Formula, System, Functional, Mean BEC of Zr [e], Mean BEC of O [e], Mean BEC of H [e], Mean BEC of N [e]
tetragonal (P42/nmc) ZrO2 with N on 1.56% and H on 1.56% of the anion sites, "stress-free, Zr32O62NH cell", r2SCAN+rVV10, 5.44, -2.74, -0.97, -3.41